Calculated properties

formula, system, functional, remark, lower bound on log10 of the uptake rate on chlorine-terminated silicon relative to HfO2 at 250 °C, upper limit at 250 °C of log10(uptake rate on Cl-terminated Si / uptake rate on HfO2)
Cl/Si(100)-(2×1) (1 Cl per dimer atom) vs a-HfO2 (OH density 6.7 nm⁻²), "initial uptake of MoO2Cl2 after the inhibitor butanethiol (100 Pa; a layer with a one-molecule gap in each cell wherever it stays), p_precursor = 10 Pa", transition-state theory on rev-vdW-DF2//r2SCAN+rVV10 (no better than guessing on published processes), "this method missed its lab check on sticking probabilities; first steps on ideal surfaces, not a film's selectivity; one patch of a glass that a learned potential made; the limits are for a further step that takes 1 s or no time; this approach missed its lab check on selectivity", -15.3, -7.1